DFT results

Within HISS, V_P near the HfO₂/InP(001) interface with In termination (4.9 Å into the InP from interface 2, the lower cation-terminated (001) face of InP against HfO2, at a site bonded to 4 In) (remark: one site in one model; a metastable level in HSE06; the same calculation in HSE06 missed its lab check) is found to have a transition level above valence band of InP (+1/0) of 1.33 eV and a transition level above valence band of InP (0/-1) of 0.98 eV.

interstitial H near the interface of Al2O3 on In-terminated InP(001) (9.1 Å into the InP from interface 1, the upper cation-terminated (001) face of InP against Al2O3, bonded to 1 P at charge +1, bonded to 1 In at charge -1) was studied in HISS (remark: one site in one model; a metastable level in HSE06; its depth differs with its charge; the same calculation in HSE06 missed its lab check), where its transition level above valence band of InP (0/-1) equals 1.17 eV.